Calculated properties

DFT (r2SCAN) predicts that Ta3Mo2Se2 (I4/mmm, tetragonal) has a current spin polarisation (positive for majority spin) of 0.0 %, a minimum plasma energy ħω_p over all directions of 1.11 eV, a max. eigenvalue of the ωp tensor of 4.52 eV, a product of bulk resistivity and electron mean free path of 20.3 10⁻¹⁶ Ω m², a resistivity times electron mean free path along the axis where the product is smallest of 14.0 10⁻¹⁶ Ω m² and a highest ρλ among the transport axes of 189.7 10⁻¹⁶ Ω m².